DFT results

With r²SCAN, we obtain for Ba₄Au₅Ge₃ (Cm) an average QTAIM atomic volume of Ba of 26.6 Å^3, an average QTAIM atomic volume of Au of 29.5 Å^3 and an average QTAIM atomic volume of Ge of 25.0 Å^3. Calculations on Sr₃CuAu (C2/m) with r²SCAN yield an average QTAIM atomic volume of Sr of 28.5 Å^3, an average QTAIM atomic volume of Cu of 33.6 Å^3 and an average QTAIM atomic volume of Au of 49.8 Å^3. Calculations on SiSe₂ (P2₁/c) with r2SCAN+rVV10 yield an average QTAIM atomic volume of Si of 8.5 Å^3 and an average QTAIM atomic volume of Se of 35.6 Å^3. Calculations on Ca₂Au₂Pb (P4/mbm) with r²SCAN yield an average QTAIM atomic volume of Ca of 13.9 Å^3, an average QTAIM atomic volume of Au of 30.9 Å^3 and an average QTAIM atomic volume of Pb of 35.0 Å^3.